{"compound": "MnBe12", "space_group": "I4/mmm", "method": "r²SCAN+rVV10", "enthalpy of formation [eV per atom]": -0.05}
{"compound": "BeCa₂N₂", "space_group": "I4/mmm", "method": "r2SCAN meta-GGA", "enthalpy of formation [eV per atom]": -1.15}
{"compound": "Mn₂K₂S₃", "space_group": "P2₁/m", "method": "DFT (PBE)", "enthalpy of formation [eV per atom]": -0.97}
{"compound": "MnAcSiF", "space_group": "P4/nmm", "method": "r2SCAN meta-GGA", "enthalpy of formation [eV per atom]": -1.91}
{"compound": "Zn₄Pt₇Na", "space_group": "I4/mmm", "method": "r2SCAN meta-GGA", "enthalpy of formation [eV per atom]": -0.45}
{"compound": "TlBa2TaO6", "space_group": "R-3", "method": "r2SCAN meta-GGA", "enthalpy of formation [eV per atom]": -2.68}
{"compound": "UPtAs", "space_group": "P63/mmc", "method": "BEEF-vdW", "enthalpy of formation [eV per atom]": -0.78}
{"compound": "TaAgRb₂Se₄", "space_group": "Fddd", "method": "DFT (PBE)", "enthalpy of formation [eV per atom]": -0.88}
{"compound": "PbCa₄O₅", "space_group": "P2₁/m", "system": "treated as non-magnetic", "method": "r²SCAN+rVV10", "enthalpy of formation [eV per atom]": -2.82}
{"compound": "KGa3", "space_group": "I-4m2", "method": "DFT (PBE)", "enthalpy of formation [eV per atom]": -0.17}
{"compound": "MnWI5", "space_group": "Cmme", "method": "r²SCAN+U+rVV10", "enthalpy of formation [eV per atom]": -0.45}
{"compound": "RhBaF₈", "space_group": "P-1", "method": "r2SCAN meta-GGA", "enthalpy of formation [eV per atom]": -2.23}
{"compound": "MoScO₃", "space_group": "R3c", "method": "r2SCAN meta-GGA", "enthalpy of formation [eV per atom]": -2.75}
{"compound": "Mg₂CeGe₂", "space_group": "P-3m1", "method": "DFT (PBE)", "enthalpy of formation [eV per atom]": -0.49}
{"compound": "OsTeSe", "space_group": "Pmn2₁", "method": "r2SCAN meta-GGA", "enthalpy of formation [eV per atom]": -0.17}
{"compound": "AgLu₁₇Sr₆O₃₂", "space_group": "Pm", "method": "PBE0", "enthalpy of formation [eV per atom]": -3.38}
{"compound": "Pt₂BiTe₃", "space_group": "P-3m1", "method": "r²SCAN+rVV10", "enthalpy of formation [eV per atom]": -0.39}
{"compound": "NiAgKF₅", "space_group": "Pmmm", "method": "r²SCAN+U", "enthalpy of formation [eV per atom]": -2.04}
{"compound": "TcAg₂Br₆", "space_group": "R-3", "method": "r²SCAN+rVV10", "enthalpy of formation [eV per atom]": -0.52}
{"compound": "Cu2GaSiPS3", "space_group": "Pmn21", "method": "r2SCAN meta-GGA", "enthalpy of formation [eV per atom]": -0.51}
{"compound": "Co3Mn4O8", "space_group": "R-3m", "method": "r²SCAN+U", "enthalpy of formation [eV per atom]": -1.68}
{"compound": "NiSc₂Ge", "space_group": "P2₁/m", "method": "DFT (PBE)", "enthalpy of formation [eV per atom]": -0.71}
{"compound": "thortveitite-type dicobalt diphosphate", "method": "r²SCAN+U", "enthalpy of formation [eV per atom]": -2.12}
{"compound": "Sc3Ni2Si4", "space_group": "P-62m", "method": "DFT (PBE)", "enthalpy of formation [eV per atom]": -0.75}